Simulation summary

substrate-free 1L 1T-ZrSe₂ containing an intralayer Zr interstitial by r2SCAN+rVV10 (remark: a shallow level, mostly set by the cell's size; depends on the cell's size; such values missed their lab check) => transition level above valence band (+2/+1) 0.45 eV, transition level below conduction band (+2/+1) 0.39 eV, transition level relative to the vacuum level (+2/+1) -5.54 eV
isolated neutral Cu–Ga diatomic system, head-on impact, CM-frame energies, lowest electronic state obtained by scalar-relativistic LDA (remark: not checked against measurements) => distance of closest approach (at 1000 eV) 0.553 Å, distance of closest approach (at 3000 eV) 0.3889 Å
surface step cyclo[CH₂CH₂CH₂CH₂CH₂CH₂CH₂CH₂]* → cyclo[CH₂CH₂CH₂CH₂CH₂CH₂CH₂CH]* + H* on the Al-terminated θ-CuAl₂(001) surface by optB88-vdW//rev-vdW-DF2 (remark: not checked against measurements) => reaction energy (each species adsorbed separately) 0.30 eV
amorphous Si3N4 with 4.3 NH2 and 4.3 NH per nm², reaction N-[C3H7Cl2Si]* + Hf(NMe2)4 → N-Hf(NMe2)3* + [C3H7Cl2Si]NMe2 (Hf(NMe2)4 = tetrakis(dimethylamido)hafnium) at a full inhibitor layer of trichloro(propyl)silane (bound by Si(nPr)Cl3 + H* → SiC3H7Cl2* + HCl; 2.6 per nm²), 1.16 nm² cell by rev-vdW-DF2//r2SCAN+rVV10 (remark: not checked against measurements; from a constrained structure, not a true saddle; its edge-sharing tetrahedra may be unusually reactive; one patch of a glass that a learned potential made; the slab has a lower form) => transition-state energy (relative to the separated reactants) 4.95 eV, activation barrier (from the adsorbed state) 5.64 eV
isolated neutral La–Hg diatomic system, head-on impact, CM-frame energies, lowest electronic state obtained by scalar-relativistic LDA (remark: not checked against measurements) => distance of closest approach (at 1 eV) 2.305 Å, distance of closest approach (at 3 eV) 2.131 Å, distance of closest approach (at 10 eV) 1.864 Å, distance of closest approach (at 30 eV) 1.586 Å, distance of closest approach (at 100 eV) 1.285 Å, distance of closest approach (at 300 eV) 1.035 Å
NH₂/H-terminated Si(100)-(2×1) (one of each per dimer, all NH₂ on the same side of the dimer row), reaction aniline → NHPh* + H* (by N-H scission, opening one of the surface's Si-Si bonds), lateral cell area: 1.18 nm² by optB88-vdW//r2SCAN+rVV10 (remark: r2SCAN+rVV10 missed its lab check on barriers; the saddle covers only part of the step) => activation barrier (from the adsorbed state) 1.21 eV, transition-state energy (relative to the separated reactants) 0.45 eV
SrPtGe (space group P2₁3), r2SCAN-relaxed structure by r2SCAN + spin-orbit coupling + Boltzmann transport with a constant mean free path (remark: the same calculation in r2SCAN missed its lab check) => apparent carrier density from the size of the mean Hall coefficient at 295 K 0.570 ×10²² cm⁻³, Hall mobility at 295 K per nm of mean free path 2.57 cm²/(V s)
gaseous Mo(NH2)3⁺, triplet, cation of: triamidomolybdenum by ωB97X-D3(BJ) => Hirshfeld charge on the Mo atom 0.92 e, least positive Hirshfeld charge on one amido ligand 0.00 e, most positive Hirshfeld charge on one amido ligand 0.04 e, Hirshfeld spin population on the Mo atom 1.87, lowest Hirshfeld spin population on one amido ligand 0.04, highest Hirshfeld spin population on one amido ligand 0.06